Computed values

With DFT (LDA), we obtain for Y₃PdIn₂ (P3̄m1) a density of electronic states g(E) within roughly 0.2 eV on either side of the Fermi level of 0.849 states/eV per atom. With DFT-PBEsol, we obtain for Hf5Cd (P4/mmm) (+2% uniaxial strain along [100]) a density of electronic states g(E) within roughly 0.2 eV on either side of the Fermi level of 1.190 states/eV per atom, a ΔE vs. the undeformed cell of 2.911 meV/atom and a longitudinal stress in uniaxial tension (+) or compression (−) of 2.043 GPa. With DFT (r2SCAN), we obtain for Ta₂Pb (I4/mmm) (-3.6% biaxial strain in the (110) plane, other dimensions held) a density of electronic states g(E) within roughly 0.2 eV on either side of the Fermi level of 0.332 states/eV per atom, a mean carrier speed at the Fermi energy of 5.628 10⁵ m/s, a ΔE vs. the undeformed cell of 68.77 meV/atom and a ⟨σ∥⟩ (tension positive) of -17.37 GPa. With AM05, we obtain for HfTi₂Rh₂NiAl₃ (Amm2) a density of electronic states g(E) within roughly 0.2 eV on either side of the Fermi level of 0.477 states/eV per atom. Calculations on TaHfW₄Mo₂ (P4̄m2) with hybrid DFT (HSE06) yield a density of electronic states g(E) within roughly 0.2 eV on either side of the Fermi level of 0.506 states/eV per atom. Calculations on MnAgZnIn (P4mm) (-2.25% uniaxial strain along [110], other dimensions held) with DFT (LDA) (remark: doubtful) yield a density of electronic states g(E) within roughly 0.2 eV on either side of the Fermi level of 0.489 states/eV per atom and a spin polarization near the Fermi level of -40.79 %. With DFT (LDA), we obtain for TiVMoIr (F-43m) a density of electronic states g(E) within roughly 0.2 eV on either side of the Fermi level of 0.431 states/eV per atom and a mean carrier speed at the Fermi energy of 3.011 10⁵ m/s. With r2SCAN+rVV10, we obtain for Ag₂Si (R3̄m) (on the lattice of Li2Si) a density of electronic states g(E) within roughly 0.2 eV on either side of the Fermi level of 0.218 states/eV per atom. With DFT (r2SCAN), we obtain for AgInS₂ (P3m1) (on the lattice of AgInSe2) (remark: doubtful: a control may not isolate what it is meant to, or may not be quite as described) a density of electronic states g(E) within roughly 0.2 eV on either side of the Fermi level of 0.186 states/eV per atom. With DFT-PBEsol, we obtain for Y₂BiO₂ (I4/mmm) (+4.5% uniaxial strain along [100], other dimensions held) a density of electronic states g(E) within roughly 0.2 eV on either side of the Fermi level of 0.130 states/eV per atom and a longitudinal stress in uniaxial tension (+) or compression (−) of 5.562 GPa. With SG4, we obtain for BaCdIn₃ (I4̄m2) (-1% uniaxial strain along [100]) a density of electronic states g(E) within roughly 0.2 eV on either side of the Fermi level of 0.329 states/eV per atom. Calculations on TaNbCo₃Cu (R3m) with DFT (r2SCAN) yield a density of electronic states g(E) within roughly 0.2 eV on either side of the Fermi level of 1.059 states/eV per atom. Calculations on NbNiGe (P4/nmm) (on the lattice of ZrNiGe) with DFT (r2SCAN) yield a density of electronic states g(E) within roughly 0.2 eV on either side of the Fermi level of 0.805 states/eV per atom, a ħω_p (directional average) of 3.300 eV, an intraband plasma energy for polarisation parallel to the basal plane of 3.418 eV, an intraband plasma energy for polarisation parallel to the c axis of 3.050 eV, a product of resistivity and electron mean free path, averaged over directions of 13.89 10⁻¹⁶ Ω m² and a (ρλ)_ab of 12.85 10⁻¹⁶ Ω m². Calculations on In₂AuAlSb₂P₂ (P1) (on the lattice of In2GaAlSb2P2) with MS1 yield a density of electronic states g(E) within roughly 0.2 eV on either side of the Fermi level of 0.565 states/eV per atom. With DFT (r2SCAN), we obtain for CoB (Pnma) a density of electronic states g(E) within roughly 0.2 eV on either side of the Fermi level of 0.191 states/eV per atom. Calculations on V₄NiPd (Cmmm) (+3% biaxial strain in the (001) plane) with DFT (r2SCAN) yield a density of electronic states g(E) within roughly 0.2 eV on either side of the Fermi level of 1.073 states/eV per atom, a ΔE vs. the undeformed cell of 11.48 meV/atom and a ⟨σ∥⟩ (tension positive) of 5.031 GPa.